Simulation summary

compound & case & method & remark & E$_{a}$(molecular desorption, 250 °C) in the Arrhenius rate law [eV] & log10 of the pre-exponential for desorption of the adsorbed molecule without reaction, in s⁻¹, at 250 °C & lg(k$_{des}$/s⁻¹), molecular desorption, T = 150 °C & lg(k$_{des}$/s⁻¹), molecular desorption, T = 250 °C & lg(k$_{des}$/s⁻¹), molecular desorption, T = 350 °C & lg(k$_{des}$/s⁻¹), molecular desorption, T = 450 °C \\
\hline
a-SiO$_{2}$ with an OH site density of 4.1 sites/nm² & bis(cyclopentadienyl)dimethylhafnium adsorbed, 1.45 nm² cell & transition-state theory on r2SCAN+rVV10 & not checked against measurements; one patch of a glass that a learned potential made; the slab has a lower form & 1.08 & 18.1 & 5.3 & 7.8 & 9.4 & 10.6 \\